Formula  Theory  Shortest bond between an Pt atom of the adsorbate and an Pt atom of the surface [Å]  Pt–C bond length in the adsorbate [Å]
Pt(CH3)3 adsorbed on Pt(111)  rev-vdW-DF2  2.72  2.06